| Crystal | Space group | Case | Theory | Result |
|---|---|---|---|---|
| MoWS2Se2 | P-6m2 | (0001) plane strained biaxially by +1% | r2SCAN+D3(BJ) | lowest optical phonon at the zone centre (negative if imaginary) 27.85 cm⁻¹ |
| Sn3HfC4 | P-43m | - | RPBE | calculated band gap 1.83 eV |